Calculated properties

At the DFT-PBE level, intermetallic Ti2PdAu (space group Pmm2, no. 25) (uniaxial ε_[001] = +1.5%, ε⊥ = 0) shows a density of states within about 0.2 eV of the Fermi energy of 1.127 states/eV per atom, a Fermi-surface average of vF of 2.642 10⁵ m/s, a strain energy per atom of 2.663 meV atom⁻¹ and a uniaxial stress (+ tensile, − compressive) of 3.339 GPa.

At the r2SCAN+rVV10 level, Al5BN6 (space group P3m1, no. 156) (under 10 GPa pressure) shows an electron effective mass m* of 0.39 m_0.

At the DFT-PBE level, alpha-PbO2-type GeO2 (space group Pbcn) (remark: doubtful) shows a total energy with respect to the P3221 structure of 39.35 meV atom⁻¹.

According to WC, Na3ScF6 (sodium scandium fluoride) (space group Fm-3m, no. 225) (lattice fixed to that of Na3AlF6) (remark: doubtful: a control may not isolate what it is meant to, or may not be quite as described) has an orientationally averaged effective hole mass (harmonic average) of 3.008 m_0.

At the DFT-PBEsol level, GeSi3 (space group P-4m2, no. 115) (biaxially strained by +3% in the (100) plane, cell otherwise fixed) shows a strain energy per atom of 23.76 meV atom⁻¹ and an average in-plane stress (σxx + σyy)/2 (tensile > 0) of 5.747 GPa.

At the DFT-PBEsol level, BaLaFe2O6 (space group Fm-3m) (-2% uniaxial strain along [111]) shows a length of lattice vector a of 7.673 Å, a ρ of 7.117 g/cm3, a mean distance to the closest neighbouring atom of 2.072 Å, a d_min(La–first shell) of 2.690 Å, a longest La–X distance (X = first-shell neighbor) of 2.735 Å and a mean transverse strain ε_trans of 0.501 %.

According to DFT-PBE, Zr2MoWSi8 (space group C222) has a ΔHf of -0.42 eV atom⁻¹.

According to DFT-PBEsol, LiNCO (space group R3m, no. 160) has a cell volume per atom of 10.7 A^3/atom.

According to MACE-MPA-0 (machine-learned potential), ScZnInO4 (scandium zinc indium oxide) (space group R3m, no. 160) (remark: without LO-TO splitting) has a highest-frequency Γ mode without LO–TO splitting of 648 cm⁻¹.

At the PET-OMAD-S (machine-learned potential) level, MgCd3O4 (magnesium cadmium oxide) (space group P3m1, no. 156) (uniaxially strained by +1% along [0001]) shows a strain energy per atom of 0.334 meV atom⁻¹ and a uniaxial stress (+ tensile, − compressive) of 0.740 GPa.

At the DFT-PBE level, WC-type NbN (space group P-6m2, no. 187) shows a density of states within about 0.2 eV of the Fermi energy of 0.121 states/eV per atom.

According to DFT (LDA), Sn3GeS4 (space group Cm, no. 8) has a ΔHf of -0.44 eV atom⁻¹.

According to DFT-PBEsol, KLaHf2O6 (space group Amm2) has a calculated energy gap of 3.47 eV.

According to DFT-PBEsol, Al2Ti4CN (space group P-3m1, no. 164) (-1% (0001) biaxial strain) has a density of states within about 0.2 eV of the Fermi energy of 0.433 states/eV per atom, a strain energy per atom of 2.622 meV atom⁻¹ and an average in-plane stress (σxx + σyy)/2 (tensile > 0) of -3.292 GPa.

At the DFT-r2SCAN level, GeSc4Te7 (space group P-3m1) (remark: doubtful: it includes the strain energy of another functional's geometry) shows a ΔHf of -1.15 eV atom⁻¹.

According to DFT-PBEsol, MgZn5O6 (space group Cm) (-0.75% biaxial strain in the (001) plane) has an orientationally averaged effective hole mass (harmonic average) of 0.625 m_0, a strain energy per atom of 0.680 meV atom⁻¹ and an average in-plane stress (σxx + σyy)/2 (tensile > 0) of -1.285 GPa.